A C atom (bonded to 3 H and In; one of 2 alike) of intact adsorbed InMe3 on fluorinated monoclinic HfO2(-111), with 18.3 F per nm² (coverage 0.76 per nm²) was studied in HSE06 ΔSCF on r2SCAN+rVV10 geometries (remark: its lab check passed, but had no case like this; the surface is metastable, as it has a lower form; partly dissociated, with a bond stretched by over 18%; at best metastable, as a reacted form is lower; a bond of the surface opens), where its core-level C 1s binding energy (from the vacuum level of the adsorbate-free surface, calibrated to one measured line) equals 290.56 eV.

A C atom (bonded to 3 H and N; one of 6 alike) of intact adsorbed Al(NMe2)3 on silicon (100) surface (2×1) whose dimers each carry one hydrogen atom and one OH group, with all the groups on the same side of the row (surface coverage 0.85 nm⁻²) was studied in r2SCAN ΔSCF on r2SCAN+rVV10 geometries (remark: its lab check passed, but had no case like this; the surface is metastable, as it has a lower form; at best metastable, as a reacted form is lower), where its core-level C 1s binding energy (from the vacuum level of the adsorbate-free surface, calibrated to one measured line) equals 289.76 eV.

A C atom (in C3H11AlNO3; bonded to 3 H and N; one of 3 alike) of the adsorbed product of the step O-AlH2(NMe3)* + O3 → O-AlH(NMe3)(OOOH)* (earlier: AlH3(NMe3) binds at O-H and loses H as H2) on α-cristobalite SiO2(101) with 4.9 single silanols per nm² (coverage 0.61 per nm²) was studied in HSE06 ΔSCF on r2SCAN+rVV10 geometries (remark: its lab check passed, but had no case like this; the product may have lower forms), where its core-level C 1s binding energy (from the vacuum level of the adsorbate-free surface, calibrated to one measured line) equals 292.30 eV.

A C atom (bonded to H, N and C; one of 2 alike) of intact adsorbed pyridine on hydroxylated anatase TiO2(001), with 4.7 terminal OH per nm² (coverage 0.78 per nm²) was studied in HSE06 ΔSCF on r2SCAN+rVV10 geometries (remark: the real surface's full reconstruction is left out), where its core-level C 1s binding energy (from the vacuum level of the adsorbate-free surface, calibrated to one measured line) equals 291.34 eV.